## trigonal ZnMg2O3 in P-3m1
RPBE+D4 results
frequency of the lowest Γ-point optical mode (negative values denote imaginary frequencies): 133.3 1/cm
orientationally averaged electronic relative permittivity εr,∞: 3.745
mean long-wavelength refractive index: 1.935
double refraction (ne − no): -0.018

## orthorhombic HFeSe2 in Pnnm, -2% biaxial strain parallel to (001)
PET-OMat-S (machine-learned potential) results
E_strain: 9.624 meV atom⁻¹
average in-plane normal stress (+ tensile, − compressive): -5.196 GPa

## tetragonal PbCdCs2Br6 in P4/mmm, -1.5% biaxial strain parallel to (100)
HSE06@PBE results
calculated energy gap: 1.41 eV

## Na2SO in P31m, +2% biaxial strain in the (0001) plane
MACE-MPA-0 (machine-learned potential) results
E_strain: 3.038 meV atom⁻¹
average in-plane normal stress (+ tensile, − compressive): 1.314 GPa

## Hg5S4Se in Cm
Stillinger-Weber (force field) results
atomic volume: 25.7 Å3/atom

## orthorhombic Al8CuCo6Pt in Pmmm
PBE results
mean density of states in a window of roughly ±0.4 eV centred on EF: 0.430 states/eV per atom

## tetragonal ordered AlP0.5As0.5 in P-4m2
PBEsol results
remark: without LO-TO splitting
ω_max(Γ): 413 1/cm

## monoclinic Sb2FeNiS2 in Pm
PBEsol results
remark: doubtful: it includes the strain energy of another functional's geometry
formation energy from the elements: -0.17 eV atom⁻¹

## tetragonal GaKSe2 in I-42d
PBE results
formation energy from the elements: -0.94 eV atom⁻¹

## orthorhombic Al6Fe6Y in Immm
PBE results
formation energy from the elements: -0.39 eV atom⁻¹

## BiInS2Te in Imm2, at 4 GPa
r2SCAN+D4 results
atomic volume: 26.9 Å3/atom

## TeSe5 in P1, -1% uniaxial strain along [001]
PBEsol results
first-shell Se bond distance (max.): 2.644 Å
mean transverse strain ε_trans: 0.369 %

## SnCsI2Br perovskite in P4/mmm, uniaxial [100] strain of -1.5%
PBEsol results
atomic volume: 43.3 Å3/atom

## cubic PTO in Pm-3m, relaxed from Pmmm
HSEsol results
remark: doubtful: it includes the strain energy of another functional's geometry
relative energy E_rel (reference: P4mm structure): 22.78 meV atom⁻¹

## cubic perovskite cesium tin bromide
HSE06 results
calculated energy gap: 0.59 eV

## tetragonal Zr2SnHfBa4O12 in P4/mmm
MACE-MPA-0 (machine-learned potential) results
bulk modulus B: 147 GPa